Computed values

crystal; symmetry; system; method; remark; result
Pd4Sr3H12; P4/mmm; -; r²SCAN; -; incompressibility 84 GPa
SnNbTiHfB5; Cmcm; -; r²SCAN; -; ΔE_f -0.81 eV per atom
Bi2Sr5O2; Pbam; -; r²SCAN; -; total magnetic moment per atom 0.00 μB/atom
IrOs3Y2; R-3m; -; r²SCAN; -; ΔE_f -0.45 eV per atom
GaFeLa2O6; P2_1/c; -; HSE06 (on a learned potential's structures, which DFT didn't relax again where its forces were small, with any size correction from that potential's own relaxations, and in HSE06's lattice); here with no correction for the supercell's size; HSE06 migration energy for vacancy-mediated O diffusion along the most favorable pathway 0.42 eV
PaOI3; C2/m; Zr on Pa's site; the study of a defect (r2SCAN+rVV10, against HSE06's band edges, with one trapped carrier's self-interaction removed); -; defect formation energy at mid-gap under the most favorable growth conditions 0.75 eV
Ag2CO3; P21/m; -; derived from HSE06, and from the study of doping limits (r2SCAN, against HSE06's band edges); -; width of the Fermi-level window between the doping limits 2.17 eV
Sn3Hf8ScB12(0001) surface; P-3m1; -; the study of adsorption in HSE06+D4 (starting from r2SCAN's structures); -; CO adsorption energy (HSE06+D4) -0.92 eV
LuHf2Pt3SnGeBi; C2221; -; r²SCAN; -; calculated direct gap E_g^dir 0.70 eV
Lu2Cu2O3HSeS; R-3m; -; r2SCAN+D4; -; "ρ_calc 7.49 g/cm3; signed distance to the hull of all other phases (positive above) 39 meV per atom; DOS at E_F 0.25 per eV per atom"
GeSb; R3m; -; r²SCAN; -; "modulus of rigidity (G) 21 GPa; Young's modulus 52 GPa"
Zn2Mg2TeS3; P-4m2; -; r²SCAN; -; ΔE_f -1.17 eV per atom